We ran evGW0 on cubic Y2MgO4 in Fd-3m and found that its calculated band gap is 6.68 eV.
We ran r2SCAN meta-GGA on orthorhombic Li2Ag in Pnma and found that its calculated density is 4.13 g/cm³, its cohesive energy per atom is 2.14 eV/atom and its total density of states (TDOS) at EF is 0.359 per eV per atom.